Simulation summary

scalar-relativistic r2SCAN predicts that an isolated pair of neutral Si and Cd atoms (lowest electronic state found, the interaction energy over the bare nuclei's repulsion) (remark: not checked against measurements) has a screening function at an interatomic distance of 1.1 Å of 0.00770, a screening function at an interatomic distance of 1.2 Å of 0.00544, a screening function at an interatomic distance of 1.3 Å of 0.00388, a screening function at an interatomic distance of 1.4 Å of 0.00277, a screening function at an interatomic distance of 1.5 Å of 0.00196 and a screening function at an interatomic distance of 1.6 Å of 0.00135.

transition-state theory on r2SCAN+rVV10 (no better than guessing on published processes) predicts that the initial uptake of bis(acetylacetonato)dicarbonylruthenium with no inhibitor on bare Ru(0001) versus amorphous Ta2O5 with 4.7 OH per nm² (precursor at 10 Pa) (remark: this method missed its lab check on sticking probabilities; first steps on ideal surfaces, not a film's selectivity; one patch of a glass that a learned potential made; the slab has a lower form; this approach missed its lab check on selectivity; uptake on Ru(0001) may be too high; uptake on Ta2O5 may be too low) has a lg of the substrate-to-substrate uptake rate ratio, Ru(0001) divided by Ta2O5, T = 250 °C of 5.6 and a lg of the substrate-to-substrate uptake rate ratio, Ru(0001) divided by Ta2O5, T = 350 °C of 5.9.

HSE06 on r2SCAN geometries predicts that an In atom (neighbours O at 2.08, 2.13, 2.15, 2.18 and 2.20 Å; nearest metal In at 3.25 Å; 2.57 Å from the defect) at interstitial H (charge +1; as a hydroxyl; nearest metals In at 2.6 Å, In at 2.6 Å, In at 2.7 Å, In at 3.1 Å and In at 3.3 Å) in In2O3 in the amorphous state (remark: such values missed their lab check, which had only other elements; a learned potential made the glass) has a ¹¹⁵In NMR quadrupolar coupling parameter C_Q of 295 MHz and a quadrupolar asymmetry parameter ηQ of 0.35.

rev-vdW-DF2 gives the reaction CO2* → CO* + O* on Al/Ni-terminated NiAl(110) a dTS(O-C), breaking bond of 1.78 Å, a magnitude of the imaginary frequency at the transition state in the rigid-slab approximation of 335 1/cm, a net QTAIM charge on the adsorbate in the transition state of -1.35 e and a ZPE correction to Ea,fwd of -0.04 eV.

PBE0-D3(BJ)//ωB97X-D3(BJ) predicts that the gas-phase DEA reaction CClBr + e⁻ → CBr⁻ + Cl (remark: not checked against measurements) has a 0 K thermochemical limit for the reaction of 1.88 eV.

HSE06-D3(BJ)//r2SCAN+rVV10 with a ωB97M-V cluster correction predicts that the etch step (*Si)3Si(CH3) + H2O(g) + H2O(g) → (*Si)2Si(CH3)(OH) + *SiH + H2O(g) (H2O breaking the Si-Si back bond, with a second H2O as the proton's relay) on CH3-Si(111) (every atop Si site bearing one CH3) (1.15 nm² cell) (remark: r2SCAN+rVV10 missed its lab check on barriers; a higher saddle may lie on the way; the saddle covers only a later part of the step) has a forward barrier from the adsorbed state of 3.65 eV and a barrier height relative to the separated reactants of 3.21 eV.

DFT-PBEsol gives the band of the O-H stretch of hydrogen-bonded OH bonded to two Al (2 modes per cell) at the reacting site before the step O-H* + HfI4 → O-HfI3* + HI on hydroxylated α-Al2O3(0001) (15.3 bridging OH/nm²) (1.4 nm² cell) (remark: such values missed their lab check in r2SCAN+rVV10) an intensity-weighted harmonic frequency ΣI_iω_i/ΣI_i of 3400 1/cm.

transition-state theory on ωB97M-V//r2SCAN+rVV10 gives the reaction O-[C3H9Si]* + HfCl4 → O-HfCl3* + [C3H9Si]Cl at a full inhibitor layer of (dimethylamino)trimethylsilane (bound by SiMe3(NMe2) + H* → SiC3H9* + C2H7N; 2.0 per nm²), less one molecule per cell, on beta-Si3N4 (0001) with 6.0 OH and 6.0 NH groups per nm² (1.50 nm² cell, gas at 10 Pa) (remark: not checked against measurements; the slab has a lower form; with estimated vibrations) a log10 of the net turnover frequency in s⁻¹ at 150 °C, neglecting competing reactions of -25.6, a log10 of the net turnover frequency in s⁻¹ at 250 °C, neglecting competing reactions of -18.2 and a log10 of the net turnover frequency in s⁻¹ at 350 °C, neglecting competing reactions of -13.2.

PBE0-D3(BJ)/SMD//B3LYP-D4 predicts that aqueous-phase hydrolysis by H2O of the Si–N bond of the SiO_xN_y model cluster Si(OSiH3)3-NHSiH3 (3 further explicit waters, in pure water, associative path) (remark: this method missed its lab check; the change with temperature is unreliable; ωB97M-V's Si-N barriers are far below those from measured etch rates) has a log10 of the reaction rate per bond in 1/s from the Eyring equation for pure water at 80 °C of -0.3 and a log10 of the reaction rate per bond in 1/s from the Eyring equation for pure water at 160 °C of 0.3.

r2SCAN+rVV10//rev-vdW-DF2 predicts that CH3CCH/CoSi2(111) (Si-terminated) (remark: the same calculation in rev-vdW-DF2 missed its lab check) has an adsorbate binding energy (negative = attractive) of -2.69 eV and a formation energy relative to CH4(g) and H2(g) of 2.62 eV.

LAK on r2SCAN+rVV10 geometries gives hexagonal 2H-WSe2 (P63/mmc) with W sites 2% occupied by Ta (3.2×10²⁰ dopants/cm³) (bulk layered crystal, periodic array of neutral dopants, at the undoped r2SCAN+rVV10 lattice, no spin-orbit coupling) (remark: not checked against measurements) a cell volume times rms matrix element of the dopant potential between valence states separated by 1.16 Å⁻¹ and lying 0.22 eV from the band edge of 23 eV Å³.

DFT-r2SCAN gives an O atom (bonded to 3 In and 1 Zn; to 2 In and 2 Zn without the defect; 2.75 Å from the defect) at interstitial H (charge -1; as H on metal; nearest metals In at 1.8 Å, In at 2.0 Å, In at 2.9 Å, Zn at 3.0 Å and Zn at 3.0 Å) in amorphous indium gallium zinc oxide with an atomic ratio of In:Ga:Zn = 1:1:2 (remark: not checked against measurements; a learned potential made the glass; usually not the lowest form at this charge; includes a lasting rearrangement of the glass; without the cell's charged background, about 0.2 eV higher per unit of positive charge; with the core hole its sign may differ) an initial-state contribution to the O 1s binding energy shift from the average over O atoms in the defect-free film of -0.37 eV and an O 1s binding energy shift in the initial-state approximation, relative to the same atom without the defect of 0.28 eV.